formula & space group & system & functional & remark & result \\
\hline
hexagonal La2O3 & P-3m1 & Si on La's site next to Zr on La's site, charge +1, spin 1/2, about Cs symmetry, nucleus: Si with 4 O at 1.64 to 1.70 Å, 1 Zr at 3.09 Å and 2 La at 3.23 Å, part of the defect, 3.09 Å from the atom with the most spin & DD-PBE0 on HSE06 geometries & this charge is never the stable one & net spin on the atom (in its Voronoi cell) 0.008 electrons \\
product complex of the gas-phase reaction Mo(N(CH3)2)4 + Si(OH)(NH2)3 → Mo(OSi(NH2)3)(N(CH3)2)3 + HN(CH3)2 & - & singlet; second reactant: a molecular model of a silanol on nitride; surface modeled: silicon nitride & ωB97M-V//ωB97X-D3(BJ) & not checked against measurements; spin-contaminated & enthalpy at 298 K relative to the separated reactants -82.0 kJ/mol \\
hydrolysis of the Al–N bond in the AlN cluster model Al(OH)$_{2}$(H$_{2}$O)-NH$_{2}$ by H2O in aqueous solution & - & 3 extra explicit H2O, pure water, hydrolysis reaction & LC-ωPBE-D3(BJ)/SMD//B3LYP-D4 & this method missed its lab check; the change with temperature is unreliable; the metal has fewer neighbors than in many solids, so may react far more easily than its film; the metal may hold too few waters; ωB97M-V's barriers on metals are below measured ones & log10 of the Eyring rate per bond in s⁻¹ (80 °C, in pure water) 5.9; log10 of the Eyring rate per bond in s⁻¹ (160 °C, in pure water) 5.7 \\
GaP & F-43m & recoiling P atom, bonded to 4 Ga, 144-atom cell at 0 K, kicked along [-0.2 -1 -0.57], 29° from pointing at a bonded neighbour, on a line that passes 1.1 Å from the Ga atom 2.1 Å ahead & r2SCAN molecular dynamics & not checked against measurements & energy stored in the relaxed damage (after a recoil of 20.6 eV) 4.30 eV; energy stored in the relaxed damage (after a recoil of 24.8 eV) 4.30 eV; energy stored in the relaxed damage (after a recoil of 29.7 eV) 4.30 eV; energy stored in the relaxed damage (after a recoil of 35.7 eV) 3.04 eV; energy stored in the relaxed damage (after a recoil of 39.1 eV) 3.04 eV; energy stored in the relaxed damage (after a recoil of 42.8 eV) 8.70 eV \\
amorphous In-Zn-O with In:Zn = 5:1 & - & In atom (neighbours O at 2.11, 2.15, 2.15 and 2.27 Å; H at 1.83 Å; nearest metal Zn at 3.12 Å; 1.83 Å from the defect) at an O vacancy holding one H (charge +1; as H on metal; the missing O was bonded to 3 In; nearest metals In at 2.0 Å, In at 2.3 Å, In at 2.3 Å, Zn at 3.0 Å and In at 3.4 Å) & DFT-r2SCAN & such values missed their lab check, which had only other elements; a learned potential made the glass & quadrupole coupling C_Q of ¹¹⁵In -176 MHz; field-gradient asymmetry η 0.68 \\
iridium(111) carrying a quarter monolayer of oxygen in fcc hollows, (2×2) & - & band of the O-H stretch of weakly hydrogen-bonded OH bonded to two Ir (one mode per cell) at the reacting site after the step Ru(EtCp)2 → C14H17Ru* + H* (Ru(EtCp)2 dissociates at a C-H bond of an ethyl's CH3), cell area 1.0 nm² & r2SCAN+rVV10 & not checked against measurements; the product may have lower forms & infrared intensity (per cell, field normal to the surface) 7.9 km/mol \\
amorphous In-Ga-O with In:Ga = 1:5 & - & O atom (of those within 4 Å) whose 1s level changes most at an O vacancy (charge 0) & LAK ΔSCF on r2SCAN geometries & not checked against measurements; a learned potential made the glass; some sites include a lasting rearrangement of the glass & core-level O 1s binding-energy shift (relative to its element's mean in the defect-free film, mean over the 11 sites where it's bonded to 1 In and 2 Ga) -0.23 eV \\
a free-standing (100) film of 6 cation layers cut from polar orthorhombic (Pca21) ZrO2 & - & polar axis c, 1×2 cell, bare, doped with 2 Dy for Zr and 1 O vacancy per 51 Å² cell, dopants in the outermost cation layer & r2SCAN on r2SCAN+rVV10 geometries & the same calculation in r2SCAN+rVV10 missed its lab check; the doped film is only metastable; the doped film is only metastable with the dopants in the middle; includes a rearrangement of a face with the dopants in the middle & segregation energy from the film's middle (negative if favorable) -0.358 eV per Dy \\
single Bi adatom at a close-packed step on the Nb(110) surface & - & - & transition-state theory on RPBE with PBEsol's prefactor & the same calculation in r2SCAN+rVV10 missed its lab check on barriers; the slab's magnetism may be an artefact & rate per path of hopping on the terrace (25 °C) 1.3e+08 s⁻¹; rate per path of hopping on the terrace (100 °C) 8.2e+08 s⁻¹; rate per path of hopping on the terrace (250 °C) 6.6e+09 s⁻¹; rate per path of hopping on the terrace (400 °C) 2.1e+10 s⁻¹ \\
mono-H-terminated Si(100)-(2×1) (one H bonded to each dimer atom) & - & etch step I(g) → I (on its neighbour Si and a further Si), with the surface's Si-Si parted (the first reaction of I• near the Si-Si back bond of (*Si)2(*SiH)SiI), 1.18 nm² surface cell & HSE06-D3(BJ)//r2SCAN+rVV10 with a ωB97M-V cluster correction & r2SCAN+rVV10 missed its lab check on barriers; a barrierless path may exist; a lower path may exist; another bond may react more easily; semilocal DFT tends to lower or remove radicals' barriers; the saddle may be that of another motion & reverse barrier 0.22 eV \\
threefold-coordinated Si atom bonded to two Si and one O, close to the HfO$_{2}$/Si(001) interface & - & 0.4 Å into the Si from interface 1, the upper (001) face of Si against HfO2, total charge -1, reaction: Si-H + H in a bond of the channel → bare Si + H2 & DFT-HSE06 & one path at one site in one model; the bonds that change differ from those named; this method missed its lab check & energy of the initial state relative to the neutral dangling bond alone, H2 in the gas and an electron at the conduction edge of Si -0.32 eV; energy of the transition state relative to the neutral dangling bond alone, H2 in the gas and an electron at the conduction edge of Si 0.82 eV; energy of the final state relative to the neutral dangling bond alone, H2 in the gas and an electron at the conduction edge of Si 0.23 eV \\
ZnF$_{2}$ surface with (110) orientation & - & ligand transfer F* + AlCl3 → Cl* + AlFCl2, which hands Cl to a top Zn atom (originally bonded to 5 F), 1.65 nm² surface cell & ωB97M-V//r2SCAN+rVV10 & not checked against measurements & adsorption energy before reaction (negative if bound) -2.82 eV; reaction energy (from the separated reactants to the separated products) -0.52 eV \\
amorphous In-Ga oxide (In:Ga = 3:1) & - & 13 O atoms (those within 4 Å of the defect) at an O vacancy (charge +2; the missing O was bonded to 3 In and 1 Ga; nearest metals In at 2.0 Å, In at 2.0 Å, Ga at 2.2 Å, In at 2.6 Å and Ga at 3.7 Å) & DFT-r2SCAN & not checked against measurements; a learned potential made the glass; without the cell's charged background, about 0.2 eV higher per unit of positive charge & mean initial-state O 1s binding-energy shift (relative to the same atoms without the defect) 0.12 eV \\
amorphous InGaZnO_x (In/Ga/Zn molar ratio 2/1/3) & - & In atom (bonded to 6 O at 2.09 to 2.34 Å), melt-quench model no. 7, without defects & LAK on r2SCAN geometries & such values missed their lab check, which had only other elements; a learned potential made the glass; the sign means little, as η is near 1 & quadrupole coupling C_Q of ¹¹⁵In -189 MHz \\
reaction TiF2* → TiF* + F* on Al-terminated γ-TiAl(110) precovered with 17.5 Al per nm² & - & surface cell area 1.37 nm² & harmonic transition-state theory on RPBE//rev-vdW-DF2 & - & log10 of the forward rate constant in s⁻¹ (200 °C) 7.7; log10 of the forward rate constant in s⁻¹ (300 °C) 8.6; log10 of the forward rate constant in s⁻¹ (400 °C) 9.3; log10 of the backward rate constant in s⁻¹ (300 °C, per site at unit coverages) 9.1 \\
ZnTe (F-43m) with P on 3.12% of the Te sites (5.6×10²⁰ cm⁻³) & - & periodic array of neutral dopants, at the undoped r2SCAN+rVV10 lattice, no spin-orbit coupling & TASK on r2SCAN geometries & the same calculation in HSE06 missed its lab check & calculated change in the band gap on doping (between the host-like band edges) -0.044 eV \\